Formula; Theory; Remark; Minimum Pd distance at the step's foot [angstrom]; Bader net atomic charge at the bottom of the step [e]; Unsigned Hirshfeld atomic spin moment at the foot of the step [μB]
single Sn adatom at a triangular-microfacet step edge (B step) on the (111) face of Pd; DFT (PBEsol); the program warned about an electronic state; 2.62; 0.68; 0.00